formula	space group	functional	remark	enthalpy of mixing ΔH<sub>mix</sub> from the Pmn21 end members SnZnSe<sub>2</sub> and SnZnTe<sub>2</sub> [meV/atom]
Sn4Zn4Te5Se3	Cmm2	DFT (LDA)	doubtful: it includes the strain energy of another functional's geometry	14.14